Calculated properties

| Crystal | Symmetry | Functional | Remark | Electron effective mass [electron masses] |
|---|---|---|---|---|
| rhombohedral ordered LiTa0.5Nb0.5O3 | R3 | PBE | doubtful | 1.39 |
| monoclinic ordered Ga0.4Al0.6Sb0.4As0.6 | Cm | PBEsol | - | 0.25 |